DFT results

Crystal  Symmetry  System  Functional  Remark  Result
MgLa$_3$O  Pm-3m, No. 221  neutral Mg vacancy, 40-atom simulation cell, with respect to the elemental phases  LDA  doubtful: it includes the strain energy of another functional's geometry  formation energy E$_f$ 2.2 eV
Cs$_2$Ni$_3$S$_4$(110) surface  Fmmm, No. 69  d$_{slab}$ = 5.0 Å  PBEsol  -  surface energy γ 0.7 J/m²
Ge$_6$S$_3$SeTe$_2$  P1, No. 1  neutral S vacancy (5-fold site), 24-atom simulation cell, with respect to the elemental phases  PET-OMat-S (machine-learned potential)  doubtful  formation energy E$_f$ 1.8 eV
Hf$_4$IrPd  P4/mcc, No. 124  substitutional Pt impurity at the Pd site, 1 out of 4  PBEsol  -  DOS within ~0.4 eV of E$_F$ 1.115 states/eV per atom
corundum-type In2O3  R-3c  As substituting for O, 1 in 24  r2SCAN  -  cell length a 5.584 angstrom; cell length c 14.73 angstrom; average bond length at the dopant site (4 nearest neighbors) 2.499 angstrom; volumetric strain based on volume per atom 3.907 %
MoCuAl$_4$(101) surface  P4/mmm, No. 123  d$_{slab}$ = 6.7 Å  r2SCAN  doubtful: the cells may differ in a second way, such as a distortion that only some of them made, so their differences needn't come from the stated change  slab thickness d between the centres of the outermost atoms 4.686 angstrom; shortest interatomic contact 2.320 angstrom
CoNiCu$_4$(010) surface  Cm, No. 8  d$_{slab}$ = 6.1 Å  LDA  doubtful: it includes the strain energy of another functional's geometry  surface energy γ 2.8 J/m²
InGa$_2$P$_2$Sb(100) surface  Imm2, No. 44  d$_{slab}$ = 8.1 Å  HSE06  -  IP 5.1 eV
ordered In$_{0.5}$Al$_{0.5}$Sb  R3m, No. 160  substitutional Pb impurity at the In site, biaxial ε$_∥$ = -1% in (0001) ({111} in cubic indices), 1/7 substitution  LDA  doubtful  ΔE$_{sub}$ 0.8 eV
CaCo$_2$BP(100) surface  I4mm, No. 107  d$_{slab}$ = 5.4 Å  LDA  doubtful: it includes the strain energy of another functional's geometry  surface energy γ 2.2 J/m²
WNi$_2$(110) surface  Immm, No. 71  d$_{slab}$ = 6.4 Å  r2SCAN  -  electron work function 5.0 eV
Mg$_2$Y$_3$In(10-10) surface  P-3m1, No. 164  d$_{slab}$ = 9.1 Å  optB86b-vdW  doubtful: it includes the strain energy of another functional's geometry  surface energy γ 1.2 J/m²